Computed values

gallium nitride (GaN) (pressure: 9 GPa) was studied in PBE, where its change in volume equals -4.640 %.
MgGa2SiO6 in P-6m2 (at 4.5 GPa) was studied in PBE, where its change in volume equals -3.372 %.
Within PBE, Fe6GaSn in P-6m2, no. 187 (pressure: 7.5 GPa) is found to have a change in volume of -4.285 %.
AgAsBrNi in R3m, no. 160 (pressure: 1.5 GPa) was studied in PBE, where its change in volume equals -2.526 %.
Ba2Ag2CSe in P-6m2 (at 1 GPa) was studied in PBEsol, where its change in volume equals -1.951 %.
CdSSe2Zn2 in P3m1, no. 156 (pressure: 0.5 GPa) was studied in PBEsol, where its change in volume equals -0.751 %.
Within PBEsol, NiAs-type chromium antimonide (pressure: 15 GPa) is found to have a change in volume of -11.50 %.
O6PbSc2Sr in P4/mmm, no. 123 (pressure: 9 GPa) was studied in PBEsol, where its change in volume equals -5.973 %.
AlB3N4 in P-6m2 (at 4 GPa) was studied in rev-vdW-DF2, where its change in volume equals -12.12 %.
Within PBE, K5LiSe3 in P-62m, no. 189 (pressure: 3 GPa) is found to have a change in volume of -16.36 %.
Within PBEsol, shandite-type Pb2Rh3Se2 (pressure: 8 GPa) is found to have a change in volume of -6.544 %.
Ge2HfNbO8 in P-4m2, no. 115 (pressure: 4.5 GPa) was studied in PBE, where its change in volume equals -3.052 %.
Within PBEsol, NiSi2Ta in I4/mmm, no. 139 (pressure: 7.5 GPa) is found to have a change in volume of -3.450 %.
ordered SrZr0.5Hf0.5O3 in P4/mmm, no. 123 (pressure: 4 GPa) was studied in r²SCAN, where its change in volume equals -2.178 %.
Al2LaO6Y in P4/mmm, no. 123 (pressure: 5 GPa) was studied in PBEsol, where its change in volume equals -2.224 %.
Within PBEsol, delafossite CoO2Pt (pressure: 3 GPa) is found to have a change in volume of -1.109 %.